Compound  System  Method  Remark  Transition level above valence band of amorphous ZrO2 (+2/+1) [eV]  Transition level below conduction band of amorphous ZrO2 (+2/+1) [eV]  Transition level above valence band of amorphous Al2O3 (+2/+1) [eV]  Transition level below conduction band of amorphous Al2O3 (+2/+1) [eV]
O-vacancy defect near the interface of an amorphous ZrO2 film on amorphous Al2O3  site with 1 Al and 2 Zr neighbors in amorphous ZrO2, 1.7 Å away from interface 2  HSE06  one site in one model; the glass itself may hold the carrier; a nearby site is lower; a lower state of another sort isn't counted; includes a wider rearrangement of the stack; the carrier is trapped on other atoms nearby; not converged with the cell's size; a lower structure may be missing; this method missed its lab check  4.10  0.97  3.71  1.73